DFT results

Ca2Pd3Sn4 in Cmce; r2SCAN meta-GGA; resistivity times mean free path along worst axis 27.5 ×10⁻¹⁶ Ω m²
Rb2CaCu2Cl6 in C2/m; r²SCAN+rVV10; distance to the next valence band 0.01 eV
Ca2Ni2Zn in Immm; r2SCAN meta-GGA; mean Bader basin volume (Ca) 14.5 Å³; mean Bader basin volume (Ni) 22.0 Å³; mean Bader basin volume (Zn) 21.5 Å³
AgPuS2 in P21/m; r2SCAN meta-GGA; distance to the next valence band of its spin 0.04 eV
PdPtSb4 in P21/c; r2SCAN meta-GGA; mean Bader charge (Pd) -0.53 e; mean Bader charge (Pt) -0.89 e; mean Bader charge (Sb) 0.35 e
Cr7O12Ti in P1; r²SCAN+U; gap slope with pressure -0.9 meV/GPa; calculated gap slope with log volume 0.21 eV; log moment slope with log volume 0.31; hydrostatic bulk modulus 228 GPa
BaDy2O5Pd in P4/mbm; r2SCAN meta-GGA; electron mass (in the ab plane) 5.8 m_e; electron mass (along c) 1.8 m_e
BaC2Mn2 in I4/mmm; r2SCAN meta-GGA; nearest neighbours (Mn–C) 2.00 Å; nearest neighbours (Ba–C) 3.31 Å